DFT results

[r²SCAN] Fe5Rh6Zn [Immm, no. 71]: shortest Fe–Rh bond length = 2.58 Å, shortest Rh–Zn bond length = 2.60 Å
[r²SCAN] RhIrIn2 [P4/mmm]: real part of the relative permittivity at 633 nm = 0.16, imaginary part of the dielectric function at 633 nm = 16
[r²SCAN] V5Ni4Pd [P4/mmm, no. 123]: heat of formation = -0.17 eV per atom
[HSE] Na4PbGe2Te6 [C2]: calculated smallest direct gap = 1.80 eV, calculated E_g^SOC = 1.33 eV, calculated direct band gap with SOC = 1.62 eV
[r²SCAN] SmMgPd [P-62m, no. 189]: shear modulus = 20.5 GPa, tensile modulus = 56.1 GPa, negative ratio of transverse to axial strain = 0.37, ρ = 6.96 g/cm3, bulk modulus B = 72.0 GPa, universal elastic anisotropy index = 0.40
[r²SCAN] Ba5Mg4In4 [I4/m, no. 87]: shortest Mg–In bond length = 2.98 Å, shortest Ba–In bond length = 3.54 Å
[r²SCAN] WMo5 [Cmmm, no. 65]: density of states at the Fermi level = 0.52 per eV per atom
[r²SCAN] PtAuGe3 [C2/m, no. 12]: optical absorption per unit volume of a small spherical particle in water between 400 and 700 nm = 13 μm²/μm³, optical absorption per unit volume of a small spherical particle in water between 700 and 1350 nm = 4.0 μm²/μm³
[r²SCAN] YRhAl [Pnma, no. 62]: reflectance (λ = 450 nm) = 52 %, reflectance (λ = 550 nm) = 51 %, reflectance (λ = 633 nm) = 53 %, reflectance (λ = 650 nm) = 54 %
[r2SCAN+rVV10] C17H11Cl2CuN3 [P-1, no. 2]: cell volume per atom = 10.4 Å³ per atom
[r²SCAN] Ta4WMo3 [Pmmm]: Ta 5d PDOS per atom integrated over occupied states = 3.9, normalized first moment of the occupied Ta 5d projected density of states about E_F = -2.05 eV, W 5d PDOS per atom integrated over occupied states = 5.0, normalized first moment of the occupied W 5d projected density of states about E_F = -2.02 eV, Mo 4d PDOS per atom integrated over occupied states = 5.3, normalized first moment of the occupied Mo 4d projected density of states about E_F = -1.96 eV
[r²SCAN] Ta5Mn4P4 [I4/m, no. 87]: shear modulus = 120 GPa, tensile modulus = 302 GPa, negative ratio of transverse to axial strain = 0.26, ρ = 11.8 g/cm3, bulk modulus B = 205 GPa, universal elastic anisotropy index = 0.40
[r²SCAN] LaMnPt2 [R-3m, no. 166] (remark: metallic, and in good metals electrons carry most of the heat): K/G = 2.61, longitudinal speed of sound = 3.71 km/s, sound velocity v_T (shear mode) = 1.87 km/s, Debye-averaged speed of sound = 2.09 km/s, Debye temperature (Θ_D) = 225 K, minimal lattice thermal conductivity (k_min) = 0.54 W/(m·K)
[r²SCAN] Sc5Au4Al [P4/mmm, no. 123]: bandwidth of hyperbolic dispersion = 0.00 eV, average imaginary part of the interband relative permittivity (800–2500 nm) = 26
[r²SCAN] Y3Mg2Au3In [Amm2, no. 38]: calculated band gap = 0.00 eV
[r²SCAN] LaIr2GeAs [P4/nmm, no. 129]: shear modulus = 68.8 GPa, tensile modulus = 181 GPa, negative ratio of transverse to axial strain = 0.31, ρ = 11.9 g/cm3, bulk modulus B = 162 GPa, universal elastic anisotropy index = 0.03